DFT results

When YPt2GaGe (P4/nmm, tetragonal) is calculated with r2SCAN, the avg. Bader charge (Y) is 1.84 e, the avg. Bader charge (Pt) is -1.28 e, the avg. Bader charge (Ga) is 0.45 e and the avg. Bader charge (Ge) is 0.28 e.